DFT results

With transition-state theory on ωB97M-V//r2SCAN+rVV10, we obtain for the reaction O-[C3H9Si]* + HfI4 → O-HfI3* + [C3H9Si]I at a full inhibitor layer of (dimethylamino)trimethylsilane (bound by SiMe3(NMe2) + H* → SiC3H9* + C2H7N; 2.8 per nm²) on amorphous SiO$_2$ with 4.1 OH/nm² (1.45 nm² cell, gas at 10 Pa) (remark: not checked against measurements; one patch of a glass that a learned potential made; the slab has a lower form; with estimated vibrations) a common logarithm of the net per-site reaction rate in s⁻¹ at 150 °C, competition from other reactions ignored of -15.0, a common logarithm of the net per-site reaction rate in s⁻¹ at 250 °C, competition from other reactions ignored of -12.4 and a common logarithm of the net per-site reaction rate in s⁻¹ at 350 °C, competition from other reactions ignored of -10.6.